First-principles data

transition-state theory on rev-vdW-DF2//r²SCAN+rVV10 (no better than guessing on published processes) run on clean Cu(111) compared with amorphous SiO2 with an OH density of 4.1 nm⁻², initial uptake of Hf(NO3)4 after the inhibitor butanethiol (100 Pa; a full layer wherever it stays), precursor partial pressure 10 Pa (remark: this method missed its lab check on sticking probabilities; first steps on ideal surfaces, not a film's selectivity; one patch of a glass that a learned potential made; the slab has a lower form; this approach missed its lab check on selectivity; uptake on Cu(111) may be too high) finished: log10 of the uptake rate on Cu(111) over that on SiO2 (150 °C) = -25.5, log10 of the uptake rate on Cu(111) over that on SiO2 (250 °C) = -20.4